fcc Cu Σ7 (321)[-111] symmetrical tilt boundary containing Bi (solute on the Cu site 0.5 Å away from the interface plane, boundary area of 0.96 nm² per solute atom) was studied in r2SCAN (remark: this method missed its lab check), where its E_seg relative to a substitutional site in bulk Cu (negative if bound) equals -0.95 eV.